DFT results

Task: estimate the r2SCAN+D4 result for Ga on the In site (site 1 of 4) in a sheet of In₄SSe₃ (6.25% Ga).
Answer: ionization potential 6.31 eV

Task: estimate the GGA-PBEsol result for the Pb₃SeTe₂(100) surface (P4/nmm) (11.3 Å film).
Answer: ionization potential 4.60 eV

Q: What does GGA-PBEsol give for the GeSi(010) surface (Cm) (5.9 Å film, hydrogen-capped)?
A: The ionization potential is 4.69 eV.

Q: What does HSE give for a (100)-oriented film of BaAl₂S₄ (barium thioaluminate) (about 8 Å thick (on the ordered crystal's own axes), with Se for the outermost S)?
A: The ionization potential is 6.80 eV.